S in fcc Ag: grain-boundary diffusion, Σ9 (221)[1-10] symmetric tilt; DFT-r2SCAN (remark: this method missed its lab check); S_Ag–V_Ag pair migration barrier along [1-10]: 0.25 eV; S_Ag–V_Ag pair migration barrier along [11-4]: 0.63 eV; S interstitial(cy) migration barrier along [1-10]: 0.38 eV